Calculated properties

- BaAu2Si [Pmmn]: hybrid DFT (HSE06) theoretical bandgap energy 0.00 eV
- trigonal GeSi5 [P3m1], -2.25% biaxial strain in (0001), no Poisson relaxation: DFT (PBEsol) theoretical bandgap energy 0.24 eV
- trigonal BaInAlGe2 [P3m1]: r²SCAN-L theoretical bandgap energy 0.00 eV
- trigonal In2Al4P3Bi3 [P3m1]: OFR2 theoretical bandgap energy 0.00 eV
- tetragonal In4NAs2Sb [I-4]: DFT (LDA) theoretical bandgap energy 0.00 eV
- tetragonal zinc tin diarsenide (ZnSnAs2) [P-4m2], in the ZnSnP2 lattice: MGGAC theoretical bandgap energy 1.25 eV [lab value: unstrained ZnSnAs2 (chalcopyrite, I-42d): band gap = 0.73 eV (at Γ)]
- tetragonal La2MnZnN [P4/mmm]: LAK theoretical bandgap energy 0.00 eV
- tetragonal ordered Hf0.5Zr0.5O2 [I-4m2], +1.5% biaxial strain in (001), no Poisson relaxation: DFT (PBEsol) theoretical bandgap energy 3.89 eV